Calculated properties

[ωB97X-V] the gas-phase oxidative addition Ru(cymene) + H2S → RuH(cymene)(SH), cymene: p-cymene: Hirshfeld partial charge on the Ru atom of the first reactant = 0.19 e